Simulation summary

- Be1 Mg5 N6 Sr3 (Cmc2₁, no. 36): r²SCAN+rVV10 heat of formation -0.90 eV per atom
- Be1 O4 Pb2 Tl2 (C2, no. 5): DFT (r2SCAN) heat of formation -1.29 eV per atom
- Ba3 Br2 Ca1 P2 (Cm, no. 8): r²SCAN+rVV10 heat of formation -1.81 eV per atom
- F1 O3 Ti2 (C2/m, no. 12): r²SCAN+rVV10 heat of formation -3.33 eV per atom
- plumbous iodide (P6₃/mmc, no. 194): HSE06+D3 heat of formation -0.59 eV per atom; vs experiment: PbI2 (CdI2 type, P-3m1): formation enthalpy -41.85 kcal/mol, or -0.6049 eV/atom (298 K)
- Li3BiBrCl5 (P1): DFT (r2SCAN) heat of formation -1.64 eV per atom
- As1 Ge1 Pt1 (P2₁/c, no. 14): hybrid DFT (HSE06) heat of formation -0.54 eV per atom
- Bi1 Cu2 I2 (P3̄m1, no. 164): r²SCAN+rVV10 heat of formation -0.12 eV per atom
- In1 O6 Pb2 Sb1 (R3, no. 146): DFT (r2SCAN) heat of formation -1.52 eV per atom
- nitryl chloride (P2₁, no. 4): optB86b-vdW heat of formation -0.28 eV per atom
- Au1 O3 P1 (C222₁, no. 20): vdW-DF3-opt2 heat of formation -1.45 eV per atom
- S1 Se1 Ta1 (P6₃mc, no. 186): DFT-LDA heat of formation -1.00 eV per atom